Q: What does DFT-PBEsol give for In3Al2As5 in I-4m2 (on the lattice of In3Al2P5)?
A: The directional harmonic mean hole mass ⟨1/m_h*⟩⁻¹ is 0.151 m0.